[r2SCAN+U (on a learned potential's structures, which DFT didn't relax again where its forces were small, with any size correction from that potential's own relaxations)] LuV2O6 [P-1] (remark: here with no correction for the supercell's size): migration barrier for O by vacancies in all three directions = 1.40 eV
[r2SCAN (on a learned potential's structures, which DFT didn't relax again where its forces were small, with any size correction from that potential's own relaxations)] InRuO4 [No. 14] (remark: here with no correction for the supercell's size): migration barrier for O by vacancies in all three directions = 1.74 eV
[r2SCAN (on a learned potential's structures, which DFT didn't relax again where its forces were small, with any size correction from that potential's own relaxations)] cubic strontium germanate, ion: O, by: vacancy, directions: 3: migration barrier for O by vacancies in all three directions = 0.52 eV
[r2SCAN (on a learned potential's structures, which DFT didn't relax again where its forces were small, with any size correction from that potential's own relaxations)] La3Ga2CrO9 [No. 19], ion: O, by: vacancy, directions: 3: migration barrier for O by vacancies in all three directions = 0.53 eV
[r2SCAN+U (on a learned potential's structures, which DFT didn't relax again where its forces were small, with any size correction from that potential's own relaxations)] Ba4Co3IO12 [No. 204], ion: O, by: vacancy, directions: 3: migration barrier for O by vacancies in all three directions = 0.31 eV
[r2SCAN (on a learned potential's structures, which DFT didn't relax again where its forces were small, with any size correction from that potential's own relaxations)] pyrochlore lanthanum hafnium oxide [No. 227], ion: O, by: vacancy, directions: 3: migration barrier for O by vacancies in all three directions = 0.71 eV